Calculated properties

Within r2SCAN+rVV10, a free-standing (011) film of 8 cation layers cut from polar orthorhombic (Pca21) Hf0.5Zr0.5O2 (polar axis c, Hf and Zr in alternate planes, at +1.5% biaxial strain, bare, faces named by its polarization as cut) (remark: not checked against measurements; the film left that phase as it relaxed, and what it became depends on the search) is found to have a cation Bader charge averaged over cation layer 1 (layer 1 at the positive polar face) of 2.61 e, a cation Bader charge averaged over cation layer 2 (layer 1 at the positive polar face) of 2.64 e, a cation Bader charge averaged over cation layer 3 (layer 1 at the positive polar face) of 2.65 e, a cation Bader charge averaged over cation layer 4 (layer 1 at the positive polar face) of 2.66 e, a cation Bader charge averaged over cation layer 5 (layer 1 at the positive polar face) of 2.66 e and a cation Bader charge averaged over cation layer 6 (layer 1 at the positive polar face) of 2.65 e.

Within r2SCAN+rVV10, a free-standing (110) slab of monoclinic (P21/c) ZrO2 with 10 cation layers (without adsorbed species) (remark: not checked against measurements) is found to have a layer-averaged cation Bader charge (cation layer 1 from the surface, mean of top and bottom) of 2.59 e, a layer-averaged cation Bader charge (cation layer 2 from the surface, mean of top and bottom) of 2.65 e, a layer-averaged cation Bader charge (cation layer 3 from the surface, mean of top and bottom) of 2.67 e, a layer-averaged cation Bader charge (cation layer 4 from the surface, mean of top and bottom) of 2.67 e and a layer-averaged cation Bader charge (cation layer 5 from the surface, mean of top and bottom) of 2.67 e.

Within r2SCAN+rVV10, a free-standing (010) slab of monoclinic (P21/c) HfO2 with 6 cation layers (H2O adsorbed on both faces, 4 per 26 Å² on each) (remark: not checked against measurements) is found to have a layer-averaged cation Bader charge (cation layer 1 from the surface, mean of top and bottom) of 2.67 e, a layer-averaged cation Bader charge (cation layer 2 from the surface, mean of top and bottom) of 2.65 e and a layer-averaged cation Bader charge (cation layer 3 from the surface, mean of top and bottom) of 2.65 e.